Computed values

r²SCAN ΔSCF on r²SCAN+rVV10 geometries predicts that a surface Si atom (bonded to 3 Si, and to C of the adsorbate; 1.8 Å below the adsorbate-free surface's top heavy atom) beside intact adsorbed 1,3-dimethylimidazol-2-ylidene on Si(100)-(2×1), with one Cl on each dimer atom (coverage 0.85 per nm²) (remark: a bond of the surface opens) has a Si 2p3/2 binding energy (referenced to the vacuum level of the adsorbate-free surface, calibrated to one measured line) of 105.60 eV, an E$_{B}$(Si 2p3/2) − E$_{B}$(substrate Si 2p3/2) of 0.67 eV, a Si 2p3/2 core-level shift excluding final-state screening, relative to the same line of the substrate of 0.50 eV and a final-state contribution to the Si 2p3/2 core-level shift relative to the substrate peak of 0.17 eV.
r²SCAN ΔSCF on r²SCAN+rVV10 geometries gives a Si atom (in a molecule with no bond to the surface; bonded to 2 H and 2 N) of intact adsorbed SiH2(NEt2)2 on a-SiO$_{2}$ (4.1 OH/nm²) (surface coverage 0.69 nm⁻²) (remark: its lab check passed, but had no case like this; one small patch, and a learned potential made the glass; the surface is metastable, as it has a lower form) a Si 2p3/2 binding energy (referenced to the vacuum level of the adsorbate-free surface, calibrated to one measured line) of 106.30 eV, an E$_{B}$(Si 2p3/2) − E$_{B}$(substrate Si 2p3/2) of -2.55 eV, a Si 2p3/2 core-level shift excluding final-state screening, relative to the same line of the substrate of -2.03 eV and a final-state contribution to the Si 2p3/2 core-level shift relative to the substrate peak of -0.52 eV.